First-principles data

According to HSE06 ΔSCF on r²SCAN geometries, an O atom (neighbours Ga at 1.80 Å (which has 4 O), Zn at 1.87 Å (4 O), In at 2.20 Å (6 O); 3.53 Å from the defect) at an O vacancy (charge 0; the missing O was bonded to 1 Ga and 2 Zn; nearest metals Zn at 1.8 Å, Zn at 2.4 Å, Ga at 3.5 Å, Zn at 3.6 Å and Zn at 3.6 Å) in InGaZnO4 in the amorphous phase (remark: not checked against measurements; a learned potential made the glass; it may ionize in a larger cell; includes a lasting rearrangement of the glass) has a core-level O 1s binding-energy shift (relative to its element's mean in the defect-free film) of -0.42 eV.
According to harmonic transition-state theory on optB88-vdW//rev-vdW-DF2, CH3CHCHCH2* → CH2CHCHCH2* + H* on Ir(111) (remark: the same calculation in rev-vdW-DF2 missed its lab check on barriers) has a log10 of the forward rate constant in s⁻¹ (200 °C) of 6.6, a log10 of the forward rate constant in s⁻¹ (300 °C) of 7.6, a log10 of the forward rate constant in s⁻¹ (400 °C) of 8.3 and a log10 of the backward rate constant in s⁻¹ (300 °C, per site at unit coverages) of 6.0.
According to r²SCAN + T-matrix and Boltzmann transport, a Mn interstitial defect (Mn_i) in 4H-carborundum (4H phase, 1 × 10^20 cm^-3 of defects with charge +1, ignoring scattering by free carriers, mean over crystal directions) (remark: this method missed its lab check on dopants that give free carriers; the defect's scattering is probably a little low) has a lattice thermal conductivity at 200 K of 374 W/(m K), a lattice thermal conductivity at 400 K of 157 W/(m K) and a lattice thermal conductivity at 600 K of 105 W/(m K).
At the r²SCAN+rVV10 level, Pca21-phase HfO2 containing Ce on 12.5% of the cation sites, the dopants grouped on adjacent sites (unclamped Hf28Ce4O64 supercell, homogeneous polarization inversion that interconverts the polar and nonpolar layers) (remark: not checked against measurements) shows an energy of the reversed state relative to the start, with the dopants left in place of 10.6 meV per formula unit and a spontaneous polarization (half the charge switched along c) of 48.1 μC/cm².
At the transition-state theory on r²SCAN+rVV10 level, tricarbonyl(trimethylenemethane)ruthenium adsorbed on a full inhibitor layer of butylphosphonic acid (bound by BuPO3H2 + OH* → PC4H10O3* + H2O; 3.4 per nm²) on a-SiO2 slab with 4.1 surface OH per nm² (1.45 nm² periodic slab model) (remark: not checked against measurements; one patch of a glass that a learned potential made; the slab has a lower form; with estimated vibrations) shows a Arrhenius activation energy of molecular desorption (250 °C) of 0.55 eV, a log10 of the prefactor of molecular desorption in s⁻¹ (250 °C) of 17.6, a log10 of the rate constant of molecular desorption in s⁻¹ (150 °C) of 11.0 and a log10 of the rate constant of molecular desorption in s⁻¹ (250 °C) of 12.3.
At the r²SCAN+rVV10 on rescaled rev-vdW-DF2 geometries level, one tantalum atom incorporated in gamma-phase TiAl at the aluminum lattice site 5.5 Å below the (110) surface terminated by aluminum ((hkl) based on the 4-atom cell) (remark: the same calculation in rev-vdW-DF2 missed its lab check on pure metals; the slab may have a lower magnetic state) shows a substitution energy (Ta taken from solid Ta, Al returned to solid Al) of 1.22 eV.
According to rev-vdW-DF2, (benzene)(1,3-cyclohexadiene)ruthenium adsorbed on Ru(0001), with a full layer of H in fcc hollows (molecular adsorption, coverage 0.99 nm⁻²) (remark: not checked against measurements) has an adsorption energy (negative if bound) of -0.60 eV.
At the r²SCAN level, a Zn atom (bonded to 5 O; 3.15 Å from the defect) at an O vacancy (charge +2; the missing O was bonded to 1 In, 1 Ga and 1 Zn; nearest metals Zn at 2.0 Å, Ga at 2.5 Å, In at 2.5 Å, Zn at 3.2 Å and Ga at 3.6 Å) in amorphous phase of In-Ga-Zn-O with 4:2:3 cation stoichiometry (remark: not checked against measurements; a learned potential made the glass; without the cell's charged background, about 0.2 eV higher per unit of positive charge; with the core hole its sign may differ) shows an initial-state Zn 1s binding-energy shift (relative to its element's mean in the defect-free film) of 0.01 eV and an initial-state Zn 1s binding-energy shift (relative to the same atom without the defect) of 0.23 eV.
At the r²SCAN level, an O atom (bonded to 1 In and 3 Zn; 3.68 Å from the defect) at interstitial H (charge -1; as a hydroxyl; nearest metals Zn at 2.0 Å, In at 2.4 Å, In at 2.7 Å, In at 2.7 Å and In at 3.0 Å) in amorphous indium-zinc oxide (1:1 In:Zn) (remark: such values missed their lab check; a learned potential made the glass; metals trap two of the electrons, and in HSE06 such forms are almost never as stable as charge +1) shows a quadrupole coupling C_Q of ¹⁷O of 2.39 MHz and a field-gradient asymmetry η of 0.44.
At the r²SCAN level, HfO2 (T phase, P42/nmc symmetry) (epitaxially strained to the (101) plane of the polar phase at +3% biaxial strain, in its own lowest-energy orientation) (remark: not checked against measurements; the tetragonal cell is distorted, and is tetragonal only on average) shows a mean optical permittivity of 4.66.
According to RPBE at r²SCAN's lattice, the complex formed by B at a substitutional site and Al at a substitutional site (B_Si–Al_Si) in c-elemental silicon (charge -1, C3v symmetry, local vibrational mode: the only one, 2-fold degenerate) has a harmonic wavenumber (64-site cell, one k-point) of 640 cm-1.
According to PBE0-D3(BJ), the gas-phase reaction GeCl3(NEt2) → GeCl3(NHEt) + C2H4 (remark: not checked against measurements) has an activation enthalpy at 298 K (one step) of 284.9 kJ/mol and an activation entropy at 298 K and 1 bar (one step) of -1 J/(mol K).
According to HSE06 (partly with r²SCAN force constants) + T-matrix and Boltzmann transport, Au on Ga's site in zinc-blende GaAs (F-43m) (charge -2, no free-carrier scattering, 1e20 defects/cm³) (remark: the same calculation in r2SCAN missed its lab check on dopants that give free carriers; the defect's scattering is probably a little low; from a small supercell, whose images affect the defect strongly) has a mean phonon-defect scattering rate from the force-constant change alone (0.5 THz) of 0.018 ns⁻¹, a mean phonon-defect scattering rate from the force-constant change alone (1 THz) of 0.42 ns⁻¹, a mean phonon-defect scattering rate from the force-constant change alone (1.5 THz) of 12 ns⁻¹, a mean phonon-defect scattering rate from the force-constant change alone (2 THz) of 72 ns⁻¹, a mean phonon-defect scattering rate from the force-constant change alone (3 THz) of 55 ns⁻¹ and a mean phonon-defect scattering rate from the force-constant change alone (4 THz) of 2.6 ns⁻¹.
According to r²SCAN+rVV10, a 5-layer stack of WSe2 in AbA BcB AbA CaC AbA stacking (sites lettered from the bottom, anions in capitals) (remark: not checked against measurements) has a valence band maximum relative to the vacuum above (at Γ) of -5.055 eV, a share of the valence band maximum on layer 1 from the bottom of 10 %, a share of the valence band maximum on layer 2 from the bottom of 40 %, a share of the valence band maximum on layer 3 from the bottom of 35 %, a share of the valence band maximum on layer 4 from the bottom of 13 % and a share of the valence band maximum on layer 5 from the bottom of 2 %.
At the B2GP-PLYP-D3(BJ)//ωB97X-D3(BJ) level, the gas-phase dissociation GaF2Br → GaF2 + Br (remark: not checked against measurements) shows a bond dissociation energy at 0 K of 3.56 eV.
According to r²SCAN on HSE06 geometries, Au on Zn's site in wurtzite ZnO (P63mc) (charge +2, spin 1/2, about Cs symmetry, nucleus: O with 3 Zn at 2.01 to 2.03 Å and 1 Au at 2.31 Å, with the most spin) (remark: in a test radical the isotropic part was over 25% off the all-electron value) has an isotropic ¹⁷O hyperfine coupling a of -69.8 MHz and an axial ¹⁷O hyperfine coupling b (A∥ = a + 2b) of -62.7 MHz.
According to r²SCAN+rVV10, isopropoxodimethylaluminium adsorbed on clean W(110) surface (1.13 nm² periodic slab model) has a molecular adsorption energy (negative if bound) of -3.00 eV.
At the transition-state theory on optB88-vdW//r²SCAN+rVV10 level, CF3COOH adsorbed on a-Al2O3 slab with 7.2 surface OH per nm² (1.11 nm² periodic slab model) (remark: not checked against measurements; one patch of a glass that a learned potential made; the slab has a lower form) shows a Arrhenius activation energy of molecular desorption (250 °C) of 1.36 eV, a log10 of the rate constant of molecular desorption in s⁻¹ (150 °C) of 2.1, a log10 of the rate constant of molecular desorption in s⁻¹ (250 °C) of 5.2, a log10 of the rate constant of molecular desorption in s⁻¹ (350 °C) of 7.3 and a log10 of the rate constant of molecular desorption in s⁻¹ (450 °C) of 8.8.
At the r²SCAN with HSE06 band edges level, substitutional P on the Zr site (P_Zr) in m-zirconium oxide (remark: the host's gap may be too narrow; this method missed its lab check) shows a transition level above valence band (+1/-1) of 3.22 eV and a transition level below conduction band (+1/-1) of 1.99 eV.
According to HSE06 on r²SCAN geometries, a Ga atom (neighbours O at 1.81, 1.82, 1.83 and 1.88 Å; nearest metal Ga at 2.97 Å; 2.27 Å from the defect) at an O vacancy holding one H (charge 0; as H on metal; the missing O was bonded to 3 Ga; nearest metals Ga at 1.8 Å, Ga at 1.9 Å, Ga at 2.3 Å, Ga at 2.9 Å and Ga at 3.3 Å) in amorphous gallium-zinc oxide (5:1 Ga:Zn) (remark: not checked against measurements; a learned potential made the glass; this method's Ga and In couplings were 30 to 70% too small in two measured radicals; the isotropic part lacks core polarization; this form is never the stable one in HSE06) has an isotropic ⁶⁹Ga hyperfine coupling of 105 MHz, a principal ⁶⁹Ga hyperfine value (smallest in size) of 101 MHz, a principal ⁶⁹Ga hyperfine value (middle in size) of 101 MHz and a principal ⁶⁹Ga hyperfine value (largest in size) of 113 MHz.
According to r²SCAN+rVV10, the initially bare (110) surface of rutile SnO2 after exchanging 3.1 oxygen atoms per square nanometer for 2 chlorine atoms apiece (in-plane supercell area: 1.29 nm2) (remark: sensitive to the slab's thickness) has a number of broken back bonds in the cell of 0.0.
At the transition-state theory on r²SCAN-D4//PBE0-D3(BJ) level, the gas-phase reaction Mo(NtBu)2(StBu)2 + H2 → Mo(NtBu)2H(StBu) + tBuSH (remark: not checked against measurements) shows a log10 of the rate per molecule in s⁻¹ under 100 Pa of the co-reactant (200 °C) of -9.7, a log10 of the rate per molecule in s⁻¹ under 100 Pa of the co-reactant (300 °C) of -7.3 and a log10 of the rate per molecule in s⁻¹ under 100 Pa of the co-reactant (400 °C) of -5.6.
According to LDA, Y-substituted wurtzite GaN (8.33% cation-site substitution) ((0001) film, ε_xx = ε_yy = +3%, single SQS cell (Ga44Y4N48)) (remark: not checked against measurements) has a longitudinal sound speed along c at open circuit of 7.28 km/s.
According to LDA, boron-doped Hf0.5Zr0.5O2 in the polar Pca2_1 phase, B on 12.5% of cation sites with compensating V_O on 3.12% of O sites (stress-free, single Hf14Zr14B4O62 special quasirandom structure, collective polarization reversal through the Pbcm intermediate with oxygen crossing the cation planes) (remark: not checked against measurements) has a switching barrier of 228.7 meV per formula unit, an energy of the reversed state relative to the start, with the dopants left in place of -5.3 meV per formula unit and a spontaneous polarization (half the charge switched along c) of 79.7 μC/cm².
According to r²SCAN+SOC, CaMgPb (Pnma) (r2SCAN structure, axes b < a < c) (remark: its Fermi surface is small, so slight doping could change this greatly) has a ballistic conductance per area (across the (001) plane) of 0.0544 ×10¹⁵ S/m², a ballistic conductance per area (across the (100) plane) of 0.0382 ×10¹⁵ S/m², a ballistic conductance per area (across the (010) plane) of 0.0508 ×10¹⁵ S/m², a ballistic conductance per area (across the (110) plane) of 0.0471 ×10¹⁵ S/m², a ballistic conductance per area (across the (101) plane) of 0.0492 ×10¹⁵ S/m² and a ballistic conductance per area (across the (011) plane) of 0.0508 ×10¹⁵ S/m².
According to r²SCAN on HSE06 geometries, a vacancy of N next to interstitial H in beta-Si3N4 (P63/m) (charge +1, spin 1/2, on the N site with 3 Si at a mean 1.73 Å, about Cs symmetry, nucleus: N with 3 Si at 1.71 to 1.75 Å, 1.71 Å from the atom with the most spin, mean of 2 alike) (remark: this charge is never the stable one; in a test radical the isotropic part was over 25% off the all-electron value) has an isotropic ¹⁴N hyperfine coupling a of 12.9 MHz and an axial ¹⁴N hyperfine coupling b (A∥ = a + 2b) of 2.09 MHz.
At the PBEsol (partly with r²SCAN force constants) + T-matrix and Boltzmann transport level, interstitial Al in C (Fd-3m) (charge -1, no free-carrier scattering, 1e20 defects/cm³) (remark: the same calculation in r2SCAN missed its lab check on dopants that give free carriers; from a small supercell, whose images affect the defect strongly) shows a mean phonon-defect scattering rate from the force-constant change alone (4 THz) of 0.87 ns⁻¹, a mean phonon-defect scattering rate from the force-constant change alone (6 THz) of 5.1 ns⁻¹, a mean phonon-defect scattering rate from the force-constant change alone (8 THz) of 20 ns⁻¹, a mean phonon-defect scattering rate from the force-constant change alone (12 THz) of 150 ns⁻¹, a mean phonon-defect scattering rate from the force-constant change alone (16 THz) of 230 ns⁻¹ and a mean phonon-defect scattering rate from the force-constant change alone (24 THz) of 230 ns⁻¹.
At the r²SCAN with HSE06 band edges + a polaron self-interaction correction level, a H interstitial defect (H_i) in ceria (cerium(IV) oxide) (under the most favourable growth conditions for the dopant, Δμ_H = -0.71 eV relative to the elemental phase) (remark: not checked against measurements) shows a formation energy with Fermi level at valence band top (charge 0) of 1.86 eV.
According to DD-RSH-CAM, substitutional F on the O site (F_O) in B-niobia (site 8f (2 × Nb, mean bond length 1.94 Å)) has a distance from the F atom to its nearest neighbour, Nb (charge +1) of 1.98 Å, a displacement of the F atom from the lattice site (charge +1) of 0.05 Å, a distance from the F atom to its nearest neighbour, Nb (charge 0) of 2.04 Å and a displacement of the F atom from the lattice site (charge 0) of 0.13 Å.
According to HSE06 on r²SCAN geometries, a Zn atom (neighbours O at 1.84, 1.87 and 2.07 Å; nearest metal Zn at 2.81 Å; 2.16 Å from the defect) at an O vacancy (charge +1; the missing O was bonded to 1 Ga and 3 Zn; nearest metals Ga at 2.0 Å, Zn at 2.2 Å, Zn at 2.3 Å, Zn at 2.7 Å and Zn at 3.3 Å) in amorphous gallium-zinc oxide (1:2 Ga:Zn) (remark: a learned potential made the glass; this form is never the stable one in HSE06) has a net s spin on the atom (in its PAW sphere) of 0.001 electrons, a net p spin on the atom (in its PAW sphere) of 0.006 electrons and a net d spin on the atom (in its PAW sphere) of 0.009 electrons.
At the r²SCAN+rVV10 level, iridium cluster (n = 5) on a bare ZrN(100) substrate (without surface reaction) (remark: this method missed its lab check; the flat form isn't level) shows an energy of the heaped or upright form less the flat-lying form of -1.41 eV.
At the r²SCAN+rVV10//rev-vdW-DF2 level, C2H4 adsorbed on Al-terminated θ-CuAl2(001) (remark: the same calculation in rev-vdW-DF2 missed its lab check) shows an adsorption energy (negative if bound) of -1.44 eV and a formation energy (against CH4(g) and H2(g)) of 1.18 eV.